{"compound": "ordered Zr0.5Ti0.5N", "space_group": "R-3m, no. 166", "system": "dilute-limit Nb incorporation", "method": "r2SCAN", "enthalpy of solution of Nb [eV]": -1.47, "enthalpy of solution of Nb at saturation [eV]": 0.16, "misfit volume of Nb [Å^3]": -2.6}
{"compound": "Zr5TiN6", "space_group": "C2/m", "system": "dilute Nb solute", "method": "r2SCAN", "enthalpy of solution of Nb [eV]": -1.61, "enthalpy of solution of Nb at saturation [eV]": 0.03, "misfit volume of Nb [Å^3]": 1.9}
{"compound": "V2C", "space_group": "Pbcn", "system": "dilute Nb solute", "method": "r2SCAN", "enthalpy of solution of Nb [eV]": 0.14, "enthalpy of solution of Nb at saturation [eV]": 0.47, "misfit volume of Nb [Å^3]": 5.1}
{"compound": "Hf6Al2N", "space_group": "Fm-3m, no. 225", "system": "dilute-limit Nb incorporation", "method": "r2SCAN", "enthalpy of solution of Nb [eV]": -0.10, "enthalpy of solution of Nb at saturation [eV]": -0.02, "misfit volume of Nb [Å^3]": 3.9}
{"compound": "Hf3AlC", "space_group": "Cmcm, no. 63", "system": "dilute-limit Nb incorporation", "method": "r2SCAN", "enthalpy of solution of Nb [eV]": 0.11, "enthalpy of solution of Nb at saturation [eV]": 0.28, "misfit volume of Nb [Å^3]": -4.0}
{"compound": "HfTi5C5", "space_group": "C2/m, no. 12", "system": "dilute-limit Nb incorporation", "method": "r2SCAN", "enthalpy of solution of Nb [eV]": -0.45, "enthalpy of solution of Nb at saturation [eV]": -0.36, "misfit volume of Nb [Å^3]": -3.2}
{"compound": "HfTiN2", "space_group": "R-3m", "system": "dilute Nb solute", "method": "r2SCAN", "enthalpy of solution of Nb [eV]": -0.72, "enthalpy of solution of Nb at saturation [eV]": 0.19, "misfit volume of Nb [Å^3]": -1.8}
{"compound": "Hf3ZrN", "space_group": "Cm", "system": "dilute Nb solute", "method": "r2SCAN", "enthalpy of solution of Nb [eV]": 0.45, "enthalpy of solution of Nb at saturation [eV]": 0.45, "misfit volume of Nb [Å^3]": -4.5}